DFT results

Formula, Space group, Theory, Magnetic moment [Bohr magnetons per atom]
Li3Ni3SiO8, #10, DFT-r2SCAN, 0.1